Computed values

r2SCAN+SOC gives BaRuY₃ (Pmma, orthorhombic) a DOS within ~0.2 eV of EF of 0.865 states/eV per atom.

DFT (PBEsol) predicts that a (110) slab of Cr₃W (about 8 Å thick) has a DOS within ~0.2 eV of EF of 1.024 states/eV per atom.

DFT (r2SCAN) predicts that the (110) surface of Ca5Mg4Y (P4/mmm) (10.9 Å film) (remark: doubtful) has a DOS within ~0.2 eV of EF of 0.977 states/eV per atom.

DFT (r2SCAN) gives the (001) face of NiPTi₂ (P2₁/m, monoclinic) (12.9 Å film) a DOS within ~0.2 eV of EF of 0.979 states/eV per atom.

DFT (r2SCAN) predicts that the (001) face of Ir₂Y₅ (C2/c, monoclinic) (3.5 Å film) has a DOS within ~0.2 eV of EF of 1.071 states/eV per atom.

rMS-RPBEl gives a two-dimensional crystal of MoPtSe₆V (Cm, monoclinic) (2 layers) a DOS within ~0.2 eV of EF of 0.407 states/eV per atom.

SG4 gives the (101̄0) face of CuRh₂Sc₄Zn (R3̄m, rhombohedral) (6.6 Å film) a DOS within ~0.2 eV of EF of 0.800 states/eV per atom.

DFT (r2SCAN) gives the (110) face of Cu₄La₅Zn (P4/mmm, tetragonal) (10.2 Å film) a DOS within ~0.2 eV of EF of 0.962 states/eV per atom.

DFT (r2SCAN) predicts that a (100) slab of Au₄InSrZn (about 7 Å thick) has a DOS within ~0.2 eV of EF of 0.297 states/eV per atom.

SG4 gives AlAu₂BaGa (I4̄m2, tetragonal) a DOS within ~0.2 eV of EF of 0.563 states/eV per atom.

OFR2 gives Au5Sn4 (I4/m) a DOS within ~0.2 eV of EF of 0.420 states/eV per atom.

r2SCAN+rVV10 predicts that ZrNi5Al4 (P4/mmm) has a DOS within ~0.2 eV of EF of 0.583 states/eV per atom.